YMg2 (Cmcm) / r2SCAN (remark: the magnetic order is undecided) / largest site-resolved magnetic moment: 0.28 Bohr magnetons / saturation magnetization: 0.03 T / abs((N_↑ − N_↓)/(N_↑ + N_↓)) at EF: 7 % / E(lowest non-FM order) − E(FM): 1 meV per magnetic atom
CsHf8Nb8Si16Sb9Te7 (P4mm) / r²SCAN+rVV10 / elongation of the crystal's equilibrium form: 1 / Wulff shape flatness: 6.93 / proportion of the equilibrium particle surface occupied by the dominant facet type: 76 % / area-weighted mean surface energy from the Wulff construction: 0.42 J/m^2 / E_form (5 nm NP): -0.486 eV/atom / ECS sphericity: 0.54